Simulation summary

Formula  Symmetry  Method  Result
Ba1 Ce2 O2 Te2  I4/mmm, no. 139  hybrid DFT (HSE06)  theoretical direct gap E$_{g}$^dir 1.88 eV
LaTiSiO4N  Cc  hybrid DFT (HSE06)  theoretical direct gap E$_{g}$^dir 3.28 eV; theoretical band-gap energy (incl. SOC) 3.24 eV
GeSb$_{2}$Te$_{4}$ (GST-124)  C2/m, no. 12  hybrid DFT (HSE06)  theoretical direct gap E$_{g}$^dir 0.79 eV
ScAlO$_{3}$ (scandium orthoaluminate)  C2/m, no. 12  r2SCAN+rVV10  theoretical direct gap E$_{g}$^dir 5.00 eV
B16 La3 W4 Y1  Pm, no. 6  hybrid DFT (HSE06)  theoretical direct gap E$_{g}$^dir 0.47 eV
ZrC7  P-43m  DFT (r2SCAN)  theoretical direct gap E$_{g}$^dir 1.65 eV
BiSn4PTe4  Pnma  hybrid DFT (HSE06)  theoretical direct gap E$_{g}$^dir 0.33 eV
F10 Hf2 K4 O2  C2/m, no. 12  hybrid DFT (HSE06)  theoretical direct gap E$_{g}$^dir 6.21 eV
Al1 Cd3 Cu1 Te5  C222$_{1}$, no. 20  hybrid DFT (HSE06)  theoretical direct gap E$_{g}$^dir 1.74 eV
Cd1 Sb2  P2$_{1}$/c, no. 14  hybrid DFT (HSE06)  theoretical direct gap E$_{g}$^dir 0.69 eV
chalcopyrite MgSnAs$_{2}$  -  HSE06+D3  theoretical direct gap E$_{g}$^dir 1.47 eV; theoretical density 4.60 g/cm³; formation energy with respect to competing phases 19 meV atom⁻¹
Ag1 In3 Li2 Pd2 Ti3  Imm2, no. 44  HSEsol  theoretical direct gap E$_{g}$^dir 0.57 eV; theoretical band-gap energy (incl. SOC) 0.57 eV; theoretical density 7.46 g/cm³; formation energy with respect to competing phases 85 meV atom⁻¹
Ca1 Co2 Sb3 Ti1 V1  P3m1, no. 156  hybrid DFT (HSE06)  theoretical direct gap E$_{g}$^dir 1.23 eV
ZnAu2O4  I41/amd  DFT (r2SCAN)  theoretical direct gap E$_{g}$^dir 1.76 eV
Mg2HgTe3  P31  hybrid DFT (HSE06)  theoretical direct gap E$_{g}$^dir 1.96 eV
Br5 Ca4 Sb1  Cmmm, no. 65  hybrid DFT (HSE06)  theoretical direct gap E$_{g}$^dir 2.50 eV